Calculated properties

Task: estimate the rVV10 result for Sb2AsS2 (C2/m) (at 3 GPa) (remark: without LO-TO splitting).
Answer: highest phonon wavenumber at q = 0 (without LO–TO splitting) 302 cm-1

Task: estimate the r2SCAN+D4 result for LiLaTe2 (R-3m).
Answer: formation enthalpy -1.6 eV/atom

Task: estimate the PET-OMAD-S (machine-learned potential) result for V2Ga (I4/mmm).
Answer: VRH shear modulus G 63.70 GPa, VRH Young's modulus 168.4 GPa, C11 214.9 GPa, C12 171.2 GPa, C13 100.3 GPa and C33 247.9 GPa

Q: What does DD-r2SCANH give for wolframite InTaO4 (P2/c) (+2.25% shear strain between [100] and [010])?
A: The calculated VBM–CBM gap is 6.2 eV.

Task: estimate the r²SCAN result for TiZn (Cmmm).
Answer: formation enthalpy -0.2 eV/atom

Task: estimate the WC result for TiCrRu5Ir (Amm2) (at 4 GPa).
Answer: D(E) averaged from about 0.2 eV below to about 0.2 eV above EF 1.024 states/eV per atom

Q: What does HSE06+BSE give for K2H6PbO6 (R-3)?
A: The electron–hole binding energy of the lowest direct excitonic state is 0.935 eV, the optical gap (lowest bright exciton) is 3.010 eV and the index of refraction n at a wavelength of 589 nm accounting for electron-hole attraction is 1.867.

Q: What does DFT-LDA give for ordered RbVBr2.5Cl0.5 (Amm2) (remark: not the ground state)?
A: The largest atomic spin magnetic moment is 2.740 Bohr magnetons.